crystal & symmetry & system & functional & V/N [Å³ per atom] \\
\hline
Al$_2$In$_2$SbAs$_3$ & Cm & - & r²SCAN+D3(BJ)+SOC & 27 \\
PdBaGe$_3$ & I4mm & -2% uniaxial deformation along [110] & SevenNet-l3i5 (machine-learned potential) & 22 \\
Zn$_4$Cd$_2$S$_5$Se & R3m & - & PBEsol & 21 \\
Zr$_4$S$_2$TeSe$_5$ & P1 & - & r²SCAN+D3(BJ) & 26 \\
TaTiMn & Imma & - & r²SCAN & 15 \\
ordered AlSb$_{0.2}$As$_{0.8}$ & Immm & - & HSE06 & 19 \\
Sn$_2$Pb$_3$SeTe$_4$ & I4mm & -1.2% uniaxial deformation along [100] & r²SCAN+rVV10 & 32 \\
ScCa$_3$Ba$_4$Sb$_4$ & I$\bar{4}$2m & - & vdW-DF3-opt1 & 34 \\